First-principles data

At the HSE06 ΔSCF on r2SCAN geometries level, Sn on Si's site next to Zn on Si's site in diamond cubic Si (Fd-3m) (charge 0, atom: Si with 1 Zn at 2.31 Å and 3 Si at 2.34 to 2.36 Å, 2.3 Å from the defect) (remark: such values missed their lab check; one k-point can split like atoms by about 0.3 eV; the frozen core may make Si's shifts 10 to 20% too large) shows a change in silicon 2p binding energy from its perfect-crystal value of -0.67 eV.
At the rev-vdW-DF2 level, SiHN(CH$_{3}$)$_{2}$(ads) on NiSi$_{2}$(111) with Si termination shows a nearest-neighbour N_ads–Si_surf distance of 2.01 angstrom, a nearest-neighbour Si_ads–Ni_surf distance of 2.34 angstrom, a shortest Si_ads–Si_surf distance of 2.44 angstrom, a C-N bond length of the adsorbed species of 1.49 angstrom, a N-Si bond length of the adsorbed species of 1.89 angstrom and a Si-H bond length of the adsorbed species of 1.50 angstrom.
At the ωB97M-V//ωB97X-D3(BJ) level, the splitting of a free PbF$_{2}$ molecule into neutral PbF and F fragments (remark: not checked against measurements) shows a BDE at 0 K of 4.41 eV.
At the rev-vdW-DF2 level, the reaction MoN* → Mo* + N* on Mo(111) (remark: this method missed its lab check) shows an activation energy (E$_{a}$) relative to the adsorbed reactant state of 0.79 eV.
At the PBEsol on HSE06 geometries level, boron in an interstitial position (B$_\text{i}$) in monoclinic hafnia (charge -2, spin 1/2, about C1 symmetry, nucleus: Hf with 7 O at 2.02 to 2.40 Å and 1 B at 2.66 Å, 2.66 Å from the atom with the most spin) (remark: this charge is never the stable one) shows a N↑ − N↓ in the atom's Voronoi cell of 0.031 electrons.
At the r2SCAN meta-GGA level, β-Ga2O3 (C2/m) with Cl on 1.67% of the O sites (9.5×10²⁰ cm⁻³) (periodic array of neutral dopants, site beside 3 Ga (1 of them tetrahedral), at the undoped r2SCAN lattice, no spin-orbit coupling) (remark: the same calculation in HSE06 missed its lab check) shows a Fermi level position above the VBM of 4.001 eV, an increase in the optical gap ΔE$_{g}$,opt of 1.043 eV, an electron Drude effective mass of 0.429 mₑ and a ħω_p of 1.75 eV.
According to harmonic transition-state theory on RPBE//rev-vdW-DF2, the reaction NbBr$_{2}$* + H* → NbBr* + HBr* on Si-terminated NbSi$_{2}$(10$\bar{1}$2) (remark: the surface itself rearranges) has a log10 of the site-normalized forward rate constant in s⁻¹ at unit coverages, 200 °C of 1.8, a log10 of the site-normalized forward rate constant in s⁻¹ at unit coverages, 300 °C of 4.0 and a log10 of the site-normalized forward rate constant in s⁻¹ at unit coverages, 400 °C of 5.5.
At the B2GP-PLYP-D3(BJ)//ωB97X-D3(BJ) level, the gas-phase dissociative electron attachment e⁻ + HfCp(NH2)2 → HfCp(NH2)⁻ + NH2 (remark: not checked against measurements; spin-contaminated) shows a thermochemical onset at 0 K of 4.19 eV.